Computed values

[r2SCAN+rVV10] CuSe [F-43m], no spin: density = 5.96 g/cm^3, E_coh per atom = 3.59 eV atom⁻¹, electronic DOS g(E_F) = 0.791 per eV per atom; vs experiment: CuSe (P63/mmc): cohesive energy = 603 kJ/mol (heats of formation); CuSe (klockmannite, P63/mmc): density = 6.122 g/cm³ (298 K, X-ray density)
[r2SCAN] BaYCuO3 [P21/c, monoclinic]: net spin moment = 0.00 μ_B/atom